Crystal; Symmetry; Case; Functional; Remark; Result
reconstructed, F-bearing fluorinated wurtzite ZnO(10-10) surface with 4.5 HF/nm² adsorbed; -; removal of one surface atom as H2O(g), lateral cell area of 1.34 nm²; r2SCAN+rVV10; "not checked against measurements; a rebuilt layer, which a real surface needn't reach; an upper bound"; E_removal (easiest site found, any ligands from the surface) 1.93 eV
BN; F-43m; N on B's site, charge +1, spin 1/2, about C3v symmetry, nucleus: B with 4 N at 1.54 to 1.63 Å, 3.12 Å from the atom with the most spin, mean of 6 alike; HSE06; in a test radical the isotropic part was over 25% off the all-electron value; "¹¹B Fermi contact term A_iso 0.71 MHz; dipolar hyperfine coupling T of ¹¹B (A∥ = a_iso + 2T) 0.84 MHz"
O vacancy with added S near the amorphous HfO2/amorphous In2O3 interface; -; at a depth of 2.0 Å in amorphous HfO2 from interface 1; TASK; "one site in one model; shallow levels aren't counted; includes a wider rearrangement of the stack; a more oxidized form may be more stable"; thermodynamically stable charge state with E_F at the valence band maximum of amorphous In2O3 6 e
ordered Mg0.75Cd0.25Te; P-43m; point defect As_Cd, alloy with ordered site occupancies; DD-RSH-CAM; -; "minimum As–Te interatomic distance in charge state -2 2.65 angstrom; distance of the As atom from the lattice site, charge -2 2.00 angstrom; minimum As–Mg interatomic distance in charge state -3 2.56 angstrom; distance of the As atom from the lattice site, charge -3 1.99 angstrom"
reaction CoCp(CO)2* → CoCp(CO)* + CO* on Co/Si-terminated CoSi(100) precovered with 5.1 CH3 per nm²; -; simulation cell of 1.56 nm² in the surface plane; rev-vdW-DF2; this method missed its lab check on clean surfaces' barriers; "activation energy from the adsorbed reactant 1.01 eV; saddle-point energy with respect to the gaseous reactant -0.75 eV; ΔE_TS relative to the clean surface (gas-phase reference for both) 1.23 eV"
the aqueous cleavage of the Si-O bond of Si(OH)-O at a corner of the cube Si8O12, whose other corners bear H (a cluster model of SiO2) by F⁻; -; 3 further explicit waters, etchant at 1 mol/L, associative path; LC-ωPBE-D3(BJ)/SMD//B3LYP-D4; "this method missed its lab check; the change with temperature is unreliable"; log10(k_Eyring/s⁻¹) per bond at 80 °C with 1 mol/L etchant 0.2
germanium–hydrogen bond scission in GeH3-H on reaction with NH2O⁻ under aqueous conditions; -; explicit solvation by 3 extra waters, 1 molar etchant, direct channel, not via an adduct; ωB97M-V/C-PCM//B3LYP-D4; "this method missed its lab check; no saddle was found, so a constrained structure stands in for it"; TS1 Gibbs energy minus the sum of the isolated reactant Gibbs energies (Ge-O formation, Ge-H scission, T = 25 °C) 110.0 kJ/mol
2H-WS2; P63/mmc; N on S's site, 2H polytype, at the measured lattice, charge 0, C3v symmetry, local vibrational mode: the 2nd highest of 3, 2-fold degenerate; HSE06; -; harmonic vibrational frequency 602 cm⁻¹
the gas-phase reaction Hf(CH3)2Cp2 + Si(CH3)(OSiH3)3 → Hf(CH3)3Cp + Si(OSiH3)3(cyclo[CHCHCHCHCH]); -; "second reactant: a molecular model of a methyl; surface modeled: a low-k organosilicate"; ωB97M-V//ωB97X-D3(BJ); "not checked against measurements; DFT didn't confirm the whole path; part of the path wasn't followed, so the barrier may be higher"; ΔH‡(298 K) from separated reactants on the singlet surface 253.3 kJ/mol
pristine (100) face of TiN; -; ordered monolayer of the thiol C6HF5S (R-SH → RS* + ½ H2, R = pentafluorophenyl), 2.8 molecules/nm², 1 per cell; rev-vdW-DF2; "this kind of calculation missed its lab check; such tilts were far too large"; polar angle of the tail axis measured from the substrate normal 48 deg
single W adatom on Mo(110) with 0.25 ML Cu substituted into the top layer; -; -; transition-state theory on r2SCAN+rVV10; "not checked against measurements; the added element's arrangement is assumed; the prefactor is assumed, and may be tenfold off"; "surface exchange rate per path for the adatom at 25 °C 1.8e-07 s⁻¹; surface exchange rate per path for the adatom at 100 °C 0.0012 s⁻¹; surface exchange rate per path for the adatom at 250 °C 29 s⁻¹; surface exchange rate per path for the adatom at 400 °C 7700 s⁻¹"
amorphous GaZnO_x (Ga/Zn = 1/5); -; "Ga atom (bonded to 4 O; 2.63 Å from the defect) at an O vacancy (charge 0; the missing O was bonded to 1 Ga and 3 Zn; nearest metals Zn at 1.5 Å, Zn at 1.6 Å, Zn at 1.6 Å, Ga at 2.6 Å and Zn at 3.2 Å)"; LAK on r2SCAN geometries; "such values missed their lab check; a learned potential made the glass"; ⁷¹Ga C_Q -18.5 MHz
a-InGaZnO (In:Ga:Zn = 10:1:1); -; "O atom (bonded to 4 In; 2.77 Å from the defect) at interstitial H (charge +1; as a hydroxyl; nearest metals In at 2.5 Å, In at 2.6 Å, In at 2.6 Å, In at 2.7 Å and In at 3.2 Å)"; LAK on r2SCAN geometries; "such values missed their lab check; a learned potential made the glass"; ¹⁷O quadrupolar coupling constant C_Q 3.41 MHz
(10-14) surface of FeCl2; -; reaction Fe(py)* + pyridine(g) → Fe(py)2* (py = pyridine) at a top Fe atom (originally bonded to 5 Cl), lateral cell area of 1.50 nm²; HSE06-D3(BJ)//r2SCAN+rVV10; not checked against measurements; ligand uptake energy (negative = exothermic) -0.42 eV
a Se vacancy with added 2 F near the interface of amorphous Al2O3 on monolayer WSe2; -; 1.6 Å into the monolayer WSe2 from interface 1; HSE06+D3(BJ); "one site in one model; the passivant doesn't stay bonded at the defect; this method missed its lab check"; a_iso (183W, atom with the most spin, q = -3) -4.8 MHz
bare AlN(10-10); -; "C atom (bonded to 3 H and C; one of 3 alike) of intact adsorbed GaEt3, coverage 1.08 per nm²"; PBEsol ΔSCF on r2SCAN+rVV10 geometries; "its lab check passed, but had no case like this; at best metastable, as a reacted form is lower"; C 1s binding energy (referenced to the vacuum level of the adsorbate-free surface, calibrated to one measured line) 290.10 eV
aqueous conversion of [Fe(C2H3O2)3(H2O)3] (octahedral, sextet, ligand bound by 3 carboxyl O) to [Fe(C2H3O2)3(H2O)2] (pentagonal bipyramidal, sextet, ligand bound by 5 carboxyl O); -; "balanced by liquid water; ligand, in any protonation state: acetate"; ωB97M-V/SMD//B3LYP-D4 with no outer waters; not checked against measurements; standard Gibbs free energy change at 25 °C 9.1 kJ/mol
antipolar orthorhombic (Pbca) HfO2 with Sr on 6.25% of the cation sites and compensating vacancies on 3.12% of the O sites; -; clamped to the polar phase's (001) plane at -2% biaxial strain, in its own lowest orientation, one quasi-random Hf30Sr2O62 cell; LDA; not checked against measurements; ΔE vs. polar Pca21 film -57.4 meV per formula unit
the transition state in the aqueous oxidation of the Si-Si bond of Si(OH)2-Si on an edge of a ten-atom cage cut from silicon and capped with H, as on a (100) face (a cluster model of silicon) by ClO⁻; -; "3 further explicit waters, etchant at 1 mol/L, one-step oxidation; at this point: 2 Si-O bonds form, Si-Si breaks and O-Cl breaks"; ωB97M-V/SMD//B3LYP-D4; -; "Wiberg index of the scissile Si–Si bond to the leaving group 0.86; IAO partial charge of the central Si 1.17 e; partial charge on the leaving silicon from intrinsic atomic orbital analysis -0.06 e; Wiberg bond order (WBO) of the forming silicon–oxygen bond 0.21"
a-InGaZnO (In:Ga:Zn = 2:1:2); -; "O atom (bonded to 2 In and 1 Ga; 3.25 Å from the defect) at an O vacancy with one H 3.5 Å away (charge -1; as H on metal; the missing O was bonded to 1 In, 1 Ga and 1 Zn; the metals nearest to the vacant site are Zn at 1.7 Å, In at 1.9 Å, In at 2.4 Å, Zn at 3.3 Å and In at 3.4 Å)"; r2SCAN; "not checked against measurements; a learned potential made the glass; it may ionize in a larger cell; metals trap two of the electrons, and in HSE06 such forms are almost never as stable as charge +1; without the cell's charged background, about 0.2 eV higher per unit of positive charge; with the core hole its sign may differ"; "ΔE_B(O 1s, initial state) with respect to the pristine-film O average -0.42 eV; initial-state contribution to the O 1s binding energy shift, referenced to the same atom with no defect present -0.02 eV"
amorphous Ga-Zn oxide (Ga:Zn = 5:1); -; "Ga atom (bonded to 5 O; 3.85 Å from the defect) at an O vacancy holding one H (charge +1; as H on metal; the missing O was bonded to 2 Ga and 1 Zn; nearest metals Ga at 2.0 Å, Ga at 2.0 Å, Zn at 2.6 Å, Ga at 3.1 Å and Ga at 3.3 Å)"; r2SCAN; "not checked against measurements; a learned potential made the glass; without the cell's charged background, about 0.2 eV higher per unit of positive charge; with the core hole its sign may differ"; "ΔE_B(Ga 1s, initial state) with respect to the pristine-film Ga average 0.25 eV; initial-state contribution to the Ga 1s binding energy shift, referenced to the same atom with no defect present 0.10 eV"
α-cristobalite SiO2(101) slab bearing 4.9 single silanols (≡Si-OH) per square nanometer of surface; -; band of the O-H stretch of weakly hydrogen-bonded OH bonded to Si (one mode per cell) at the reacting site after the step O-Mo(NMe2)3* → O-MoH(NMe2)2* + MeN=CH2 (earlier: Mo(NMe2)4 binds at O-H and loses NMe2 as HNMe2), lateral cell size 1.6 nm²; rev-vdW-DF2; "such values missed their lab check in r2SCAN+rVV10; the product may have lower forms"; harmonic frequency 3107 cm⁻¹
gas-phase dissociation Hf(iPr)(NMe2)3⁺ → Hf(NMe2)3 + iPr⁺; -; -; ωB97M-V//ωB97X-D3(BJ); not checked against measurements; energy of dissociation at 0 K 3.41 eV
surface reaction Si3H8* → SiH3SiHSiH3* + H* over PtSi(011), Si-terminated, axes b < a < c, with a preadsorbed Cl density of 6.3 per nm²; -; simulation cell of 1.58 nm² in the surface plane; rev-vdW-DF2; "this method missed its lab check on clean surfaces' barriers; the surface itself rearranges; it binds differently on the clean surface"; ΔE_TS relative to the clean surface (gas-phase reference for both) 0.72 eV